Calculated properties

| crystal | space group | functional | result |
|---|---|---|---|
| ZrCdS3 | R-3c, #167 | PBEsol | highest phonon frequency at q = 0 for the cell used in the calculation 393.6 cm-1 |
| In3GaSb2P2 | Amm2 | PBE+D3(BJ) | highest phonon frequency at q = 0 for the cell used in the calculation 302.0 cm-1; enthalpy of mixing ΔH_mix from the Amm2 end members In3GaSb4 and In3GaP4 55.67 meV per atom |
| ordered PtAl0.25Ga1.75 | P-43m, #215 | r2SCAN | highest phonon frequency at q = 0 for the cell used in the calculation 273.1 cm-1; enthalpy of mixing ΔH_mix from the Fm-3m end members PtGa2 and PtAl2 -3.719 meV per atom |
| InBiSTe2 | Cm, #8 | PBE+D3(BJ) | highest phonon frequency at q = 0 for the cell used in the calculation 196.4 cm-1 |